Simulation summary

crystal & system & theory & remark & binding energy (positive if bound) relative to interstitial H 5.0 Å into the amorphous SiO2 (Fermi level at the VBM of 4H-SiC) [eV] & binding energy (positive if bound) relative to interstitial H 5.0 Å into the amorphous SiO2 (Fermi level at mid-gap of 4H-SiC) [eV] \\
\hline
O vacancy with added H near the interface of SiO2 on the polar faces of 4H-SiC (model 3) & 0.8 Å into a-SiO$_{2}$ from interface 1 (a-SiO$_{2}$ on Si-face (0001) 4H-SiC) & hybrid DFT (HSE06) & one site in one model; not checked against measurements & 0.56 & 0.56 \\